r²SCAN gives Hg1 S1 Se4 Zn4 in R3m (biaxial ε<sub>∥</sub> = +0.5%, (10-10) plane) an energy difference ΔE with respect to the unstrained lattice of 0.400 meV per atom and a half-trace of the in-plane stress tensor (compression negative) of 0.545 GPa.
SevenNet-0 (machine-learned potential) gives Ge1 O4 Ti1 in Cc (biaxial ε<sub>∥</sub> = -1%, (100) plane) an energy difference ΔE with respect to the unstrained lattice of 0.210 meV per atom and a half-trace of the in-plane stress tensor (compression negative) of -0.127 GPa.
r²SCAN+D3(BJ)-ATM+SOC gives Ag3 As2 O8 Sc1 in C2/m (uniaxial [010] strain of +1%) an energy difference ΔE with respect to the unstrained lattice of 0.509 meV per atom and a uniaxial tensile stress (negative in compression) of 1.228 GPa.
rev-vdW-DF2 gives Mg1 Mo1 N2 in P6<sub>3</sub>/mmc (under biaxial strain of +4.5% in the (10-10) plane, other dimensions fixed) an energy difference ΔE with respect to the unstrained lattice of 67.39 meV per atom and a half-trace of the in-plane stress tensor (compression negative) of 22.44 GPa.